DFT results

Crystal, Symmetry, Method, L* value, Redness (a*), "CIELAB b* (+ yellow, − blue)", Chroma C*
Ca₂Ni₄Sn₃Ge, P4̄m2, r²SCAN, 78, 2, 15, 15
Ba₂Pd₄ZnAs₃, P4̄m2, r²SCAN, 74, 10, 20, 22